DFT results

amorphous In-Ga-Zn oxide (In:Ga:Zn = 1:4:1), Ga atom (bonded to 5 O at 1.85 to 2.00 Å), defect-free, quenched sample 4
functional: r2SCAN meta-GGA
remark: such values missed their lab check; a learned potential made the glass
quadrupole coupling C_Q of ⁷¹Ga: -7.7 MHz
field-gradient asymmetry η: 0.82

the transition state of the gas-phase ligand exchange WH2(O)Cl2 + SiH4 → WH3(O)Cl + SiH3Cl, singlet path
functional: ωB97X-V
W-Cl distance (breaking bond): 2.50 Å
W-Cl Mayer bond order (breaking bond): 0.55
Si-H distance (breaking bond): 1.75 Å
Si-H Mayer bond order (breaking bond): 0.38
W-H distance (forming bond): 1.78 Å
W-H Mayer bond order (forming bond): 0.53

a free-standing (010) film of 5 cation layers cut from monoclinic (P21/c) HfO2, bare
functional: LDA on r2SCAN+rVV10 geometries
remark: not checked against measurements
surface energy (mean of both faces): 1.73 J/m2
energy relative to the bulk monoclinic (P21/c) phase: 568.5 meV per cation
magnitude of the difference between its faces' vacuum levels: 0.00 eV

amorphous 3:1:1 indium-gallium-zinc oxide, In atom (bonded to 6 O at 2.13 to 2.27 Å), undefected host, quenched structure no. 5
functional: HSE06 on r2SCAN geometries
remark: such values missed their lab check, which had only other elements; a learned potential made the glass
quadrupole coupling C_Q of ¹¹⁵In: -128 MHz